First-principles data

BiGaO3 (P21/c), (001) surface, 3.8 Å film by HSE06 => IP 6.7 eV